Simulation summary

clean (110) surface of molybdenum, surface Mo atom (bonded to 10 Mo, and to Cl of the adsorbate; level with the adsorbate-free surface's top heavy atom; one of 7 alike) beside reacted SiCl4 (split into ClSi (on Mo) and 3 × Cl (on Mo)), coverage 0.89 per nm²
functional: r²SCAN ΔSCF on r²SCAN+rVV10 geometries
remark: its lab check passed, but had no case like this; other products may be lower
Mo 3d5/2 binding energy (referenced to the Fermi level, calibrated to one measured line): 227.71 eV
Mo 3d5/2 chemical shift referenced to the substrate's own Mo 3d5/2 line: -0.19 eV
Mo 3d5/2 BE shift from the substrate line (initial-state part only): -0.03 eV
Mo 3d5/2 XPS shift due to final-state effects, measured from the substrate's own peak: -0.16 eV